First-principles data

* hydrogen interstitial near the heterointerface of an amorphous SiO₂ film on amorphous InGaZnO₄, z = 1.9 Å into a-InGaZnO₄ (z = 0 at interface 2), nearest bonded atoms 1 O at q = +1 and 1 Zn at q = -1: HISS (remark: one site in one model; a metastable level in HSE06; the glass itself may hold the carrier; the H stays a proton, with its electrons on the stack's own atoms; the same calculation in HSE06 missed its lab check) transition level above valence band of amorphous InGaZnO4 (0/-1) 2.95 eV
* amorphous indium gallium zinc oxide with an atomic ratio of In:Ga:Zn = 2:2:1, O atom (bonded to 2 Ga and 1 Zn; 3.31 Å from the defect) at interstitial H (charge -1; as a hydroxyl; nearest metals In at 2.5 Å, Zn at 2.5 Å, In at 2.9 Å, Zn at 3.0 Å and In at 3.2 Å): r2SCAN (remark: such values missed their lab check; a learned potential made the glass; metals trap two of the electrons, and in HSE06 such forms are almost never as stable as charge +1; includes a lasting rearrangement of the glass) quadrupole coupling C_Q of ¹⁷O 5.31 MHz, field-gradient asymmetry η 0.27
* a-Si₃N₄ with an areal density of 4.3 per nm² for NH₂ and 4.3 per nm² for NH, reaction [C2H3O2]* + Hf(MeCp)2Me(OMe) → Me* + [C2H3O2]Hf(MeCp)2(OMe) (Hf(MeCp)2Me(OMe) = methoxo(methyl)bis(methylcyclopentadienyl)hafnium) at a full inhibitor layer of acetic acid (bound by AcOH + NH2* → C2H3O2* + NH3; 4.3 per nm²), less one molecule per cell,, A = 1.16 nm², P = 10 Pa: transition-state theory on r²SCAN+rVV10 (remark: not checked against measurements; an unconfirmed saddle; its edge-sharing tetrahedra may be unusually reactive; one patch of a glass that a learned potential made; the slab has a lower form; with estimated vibrations) log10 of the prefactor of the reaction from the adsorbed state in s⁻¹ (250 °C) 9.8, log10 of the rate constant of the reaction from the adsorbed state in s⁻¹ (250 °C) -11.7
* GaAs, oxygen atom occupying an arsenic lattice site, q = 0, 1 unpaired e⁻, off-site O, n_def = 1 × 10²⁰ cm⁻³: r²SCAN + T-matrix and Boltzmann transport (remark: this method missed its lab check; leaves out scattering by the defect's spin or reorientation) mean phonon-defect scattering rate from the force-constant change alone (0.5 THz) 0.10 ns⁻¹, mean phonon-defect scattering rate from the force-constant change alone (1 THz) 2.9 ns⁻¹, mean phonon-defect scattering rate from the force-constant change alone (1.5 THz) 55 ns⁻¹, mean phonon-defect scattering rate from the force-constant change alone (2 THz) 71 ns⁻¹, mean phonon-defect scattering rate from the force-constant change alone (3 THz) 69 ns⁻¹, mean phonon-defect scattering rate from the force-constant change alone (4 THz) 19 ns⁻¹
* the Σ11 (113)[1-10] symmetric tilt grain boundary in bcc Ta: r2SCAN (remark: not checked against measurements) work of separation 4.50 J/m²
* loss of one As atom from As(SH) to give SH in the gas phase: PBE0-D3(BJ)//ωB97X-D3(BJ) (remark: not checked against measurements) bond dissociation energy at 0 K 2.59 eV
* amorphous indium gallium zinc oxide with an atomic ratio of In:Ga:Zn = 1:1:4, O atom (bonded to 1 Ga and 3 Zn; 2.93 Å from the defect) at an O vacancy holding one H (charge +1; as H on metal; the missing O was bonded to 2 Ga and 1 Zn; nearest metals Zn at 1.9 Å, Ga at 1.9 Å, Ga at 1.9 Å, Ga at 3.2 Å and Ga at 3.4 Å): HSE06 on r²SCAN geometries (remark: such values missed their lab check; a learned potential made the glass) quadrupole coupling C_Q of ¹⁷O -3.31 MHz
* Cl-covered Si(001)-2×1, reaction Ge2H6(g) + Cl* → GeH3* + GeH3Cl(g) (exchange with a surface group; the two bonds swap partners) at a surface Ge atom next to Si, 2.36 nm² cell: r²SCAN+rVV10 zero-point correction to the activation barrier (from the adsorbed state) -0.03 eV, zero-point correction to the transition-state energy (relative to the separated reactants) -0.01 eV, zero-point correction to the adsorption energy before reaction 0.01 eV, zero-point correction to the reaction energy (from the separated reactants to the separated products) 0.02 eV
* HfCpN adsorbed on Hf/N-terminated HfN(100): rev-vdW-DF2 (remark: this method missed its lab check; the program warned about an electronic state) formation energy (against Hf(s), CH4(g), NH3(g) and H2(g)) 3.93 eV
* reaction H₂O + Si(SiH₃)₄ → Si(OH)(SiH₃)₃ + SiH₄ in aqueous solution, purely implicit solvation in pure water, undissociated molecules at 1 M: ωB97M-V/C-PCM//B3LYP-D4 (remark: checked against only a few measurements) Gibbs energy of reaction at 25 °C -51.3 kJ/mol
* bare Mo(110), F atom (in F3Si; bonded to Si, and to Mo of the surface; one of 2 alike) of reacted SiF4 (split into F3Si (on Mo) and F (on Mo)), coverage 0.89 per nm²: RPBE ΔSCF on r²SCAN+rVV10 geometries (remark: not checked against measurements; other products may be lower) core-level F 1s binding-energy shift (relative to F bonded to Si in gaseous SiF4, after adding the adsorbate-free surface's work function) -4.21 eV
* an O vacancy near the interface of SiO2 on Si3N4, 0.4 Å into the amorphous Si3N4 from interface 2, at a site bonded to 2 Si: TASK (remark: one site in one model; a metastable level in HSE06; the glass itself may hold the carrier; the same calculation in HSE06 missed its lab check) transition level above valence band of amorphous Si3N4 (+2/+1) 0.50 eV
* amorphous InZnO_x (In/Zn = 1/5), O atom (bonded to 1 In and 2 Zn; 3.12 Å from the defect) at interstitial H (charge +1; as a hydroxyl; nearest metals Zn at 2.5 Å, Zn at 2.5 Å, Zn at 2.5 Å, Zn at 2.6 Å and Zn at 2.7 Å): r2SCAN (remark: such values missed their lab check; a learned potential made the glass) quadrupole coupling C_Q of ¹⁷O 5.05 MHz, field-gradient asymmetry η 0.78
* reaction Sc(C2H4)Cp2* → ScCp2* + C2H4* on Al/Sc-terminated Al3Sc(111): optB88-vdW//rev-vdW-DF2 (remark: the same calculation in rev-vdW-DF2 missed its lab check; an earlier saddle may be higher; no saddle was found on the path) energy of the proposed path's top above the adsorbed reactant 0.21 eV
* free pair of neutral phosphorus and argon atoms, lowest-energy state found, with respect to the isolated atoms: scalar-relativistic PBE0 (remark: not checked against measurements) interaction energy (1.6 Å apart) 7.097 eV, interaction energy (1.8 Å apart) 3.794 eV, interaction energy (2 Å apart) 2.441 eV, interaction energy (2.2 Å apart) 1.913 eV, interaction energy (2.4 Å apart) 1.123 eV, interaction energy (2.6 Å apart) 0.614 eV
* missing N atom near the interface of an Al₂O₃ film on GaN(0001), 6.2 Å into the GaN from interface 2, the N face, (000-1), of GaN against Al2O3, total charge +2, reaction: H in the N vacancy → the vacancy + H on a nearby anion: HSE06 + transition-state theory with a kT/h prefactor (remark: one path at one site in one model; not checked against measurements) log10 of the zero-point-corrected forward rate per second (at 125 °C) -16.3, log10 of the zero-point-corrected forward rate per second (at 400 °C) -4.1
* Cu(111) with adsorbed CH₃C(O)O: rev-vdW-DF2 shortest bond from adsorbate O to surface Cu 1.98 Å, longest C-H bond length within the adsorbate 1.10 Å, C-C bond length within the adsorbate 1.51 Å, C-O bond length within the adsorbate 1.27 Å
* EtSH adsorbed on bare Si(100), with buckled dimers (p(2×2)), undissociated, 0.85 molecules/nm²: r²SCAN+rVV10 (remark: this method missed its lab check; at best metastable, as a reacted form is lower in r2SCAN+rVV10) adsorption energy (negative if bound) -1.42 eV
* reaction Ru(MeCp)2(g) → Ru(s) + 17/2 C(s) + 7/2 CH4(g): RPBE//rev-vdW-DF2 (remark: this method missed its lab check, putting depositions too far uphill) electronic reaction energy -3.43 eV, reaction free energy with each gas at 1 bar (200 °C) -4.95 eV, reaction free energy with each gas at 1 bar (300 °C) -5.23 eV, reaction free energy with each gas at 1 bar (400 °C) -5.50 eV
* Al₂O₃ (amorphous, initially bare) after HF adsorption to a surface coverage of 5.4 per square nanometer, 1.11 nm² supercell: rev-vdW-DF2//r²SCAN+rVV10 (remark: a rebuilt layer, which a real surface needn't reach; one patch of a glass that a learned potential made; the slab may be too thin) shift of the vacuum level from the unmodified surface (against the potential deep in the slab) -0.88 eV
* V3B2 [P4/mbm]: optB88-vdW//rev-vdW-DF2 (remark: not checked against measurements) harmonic enthalpy of formation at 298 K -0.705 eV/atom
* R3m InGaZnO₄ with 25% of the Zn atoms replaced by Ta (3.1×10²¹ cm⁻³), crystalline, Ga and Zn in distinct layers, ordered neutral dopants, lattice constants fixed at pristine r2SCAN values, dopant site symmetry m, SOC neglected: HSE06 on r²SCAN geometries (remark: not checked against measurements; another form is close in energy, and other methods may prefer it; the Fermi level is uncertain) Fermi level above the conduction band edge 2.772 eV
* aqueous cleavage of the Si-Ge bond of Si(OSiH3)2(GeH3)-GeH3 (a cluster model of SiGe under its native oxide) by HF, microsolvated by 3 extra waters, 1 mol/L etchant, associative route: ωB97M-V/SMD//B3LYP-D4 (remark: this method missed its lab check) Gibbs energy of the reactant complex relative to the separated reactants (25 °C) 31.0 kJ/mol, Gibbs energy of the first transition state relative to the separated reactants (Si-F forms and 2 H transfers, 25 °C) 49.1 kJ/mol, Gibbs energy of the first intermediate relative to the separated reactants (adduct, 25 °C) 44.7 kJ/mol, Gibbs energy of the second transition state relative to the separated reactants (Si-Ge breaks, 25 °C) 65.1 kJ/mol, Gibbs energy of the second intermediate relative to the separated reactants (with the bond broken and a new group on the center, 25 °C) 31.0 kJ/mol, Gibbs energy of the product complex relative to the separated reactants (25 °C) -86.7 kJ/mol
* CoAl [Pm3̄m], randomly distributed O interstitials, c = 2.8/100 per lattice site: PBEsol (remark: the interstitials may not be on their most stable site) density of states at the Fermi level 0.39 states/(eV atom)